Calculated properties

| Compound | Space group | Functional | Remark | Bulk modulus [GPa] |
|---|---|---|---|---|
| hexagonal La-Ga-Al compound LaGaAl | P-6m2 | DFT-LDA | - | 73 |
| monoclinic scandium titanium niobium oxide Sc2TiNbO7 | Cm | GGA-PBEsol | - | 130 |
| LaNi4Zn2 | I4/mmm | PET-OMat-S (machine-learned potential) | - | 111 |
| monoclinic RbCsI2O6 | Pm | GGA-PBEsol | - | 25 |
| orthorhombic Li2HgGeS2Te2 | Fmm2 | GGA-PBEsol | - | 32 |
| V2TiMoSi4 | Pmm2 | GGA-PBEsol | - | 179 |
| tetragonal Mg-Sc-Ru compound Mg3Sc4Ru | P4/mmm | SevenNet-0 (machine-learned potential) | doubtful: it relaxed to a cell whose proportions differ from the given one's by over 8% | 65 |
| Au7Si | Fm-3m | MACE-MPA-0 (machine-learned potential) | - | 127 |